DFT results

Compound, Symmetry, Method, Shear modulus [GPa], Tensile modulus [GPa]
Ag2InGaO4, R-3m, r²SCAN, 35, 98
Hf3ZrN2, C2/m, r²SCAN, 99, 251
Si3As4, I-42m, r2SCAN+rVV10, 45, 109
V6Fe7, R-3m, r²SCAN, 89, 224
TmPt7Sb2, I4/mmm, r²SCAN, 63, 170
Ti3TcRh2, P-3m1, r²SCAN, 85, 224
LiNb2O5, P1, r²SCAN, 60, 156
ScInSn, Cmcm, r2SCAN+rVV10, 44, 109
Er6Ni2Sn, Immm, r²SCAN, 29, 75
NaNdBr4, P-1, r²SCAN, 9, 23
monoclinic BaBiO3, C2/m, r2SCAN+rVV10, 44, 119
Sr2Nb5O9, P4/mmm, r²SCAN, 109, 277
Sn2SiTe6, C2/c, r2SCAN+rVV10, 9, 23
Cd2TeS, I-42d, r2SCAN+rVV10, 15, 41
SrIrIn5, P4/mmm, r²SCAN, 38, 94
ZnAlSbTe, Pca2_1, r²SCAN, 28, 71
BaZnSbH, P4/nmm, r2SCAN+rVV10, 16, 42
Ba2AsI, R-3m, r2SCAN+rVV10, 16, 40
LaAg10Al2, Fmmm, r²SCAN, 24, 68
Sr3CuZn2, Pnma, r²SCAN, 11, 28
YMgSn, I4/mmm, r²SCAN, 43, 104
CaSnGeO5, P-1, r²SCAN, 57, 146
Ba3RhO5, Immm, r²SCAN, 39, 103
YVNi2Sn2, R3m, r²SCAN, 59, 149